With r²SCAN, we obtain for the NiCoSi₂ (10-14) surface (space group R3, no. 146) (non-spin-polarized) a surface energy of 1.53 J/m². Calculations on Zr₂ScBa₂N₃ (space group P4/nmm, no. 129) with r²SCAN yield a shear modulus of 27 GPa and a Young's modulus of 67 GPa. With r2SCAN+rVV10, we obtain for TcSn₃AlHg₄Ag₇Te₈Se₈ (space group P1, no. 1) a largest atomic moment of 0.80 μB and a magnetisation of 0.01 T. With DD-r2SCANH with spin-orbit coupling, we obtain for W7S30 (space group P1) a theoretical band gap of 2.47 eV.